First-principles data

Formula	Space group	Functional	Computed absorption edge offset above Eg [eV]	Optical absorption edge at 10 μm⁻¹ (direct transitions only) [eV]	Direct contribution to the absorption coefficient at 589 nm [per μm]	Limiting efficiency of a 0.5-micrometre-thick solar cell based on the direct absorption spectrum [%]
Ca4Bi2O9	P2_1/c, #14	r2SCAN shifted to the HSE06 gap	0.12	3.18	0.00	10.0